CsCl-type IrAl(110) / 4 atomic planes of hcp Ru(0001) / CsCl-type IrAl(110) junction, listed bottom to top, 5:10:5 surface-cell match, strain ≤ 3.2%, close-packed rows parallel by DFT-r2SCAN (remark: this method missed its lab check; an idealized interface) -> ideal work of adhesion between the ruthenium layer and the IrAl above it 4.13 J/m2
the CsCl-type RhAl(110) / 4 atomic planes of bcc Ta(110) / CsCl-type RhAl(110) junction, listed from the bottom up, matched at 4:6:4 surface cells, strained by up to 2.7%, each crystal's close-packed rows turned from the last one's by 16° then 16° by RPBE (remark: the same calculation in r2SCAN missed its lab check; an idealized interface) -> ideal work of adhesion between the tantalum layer and the RhAl above it 3.42 J/m2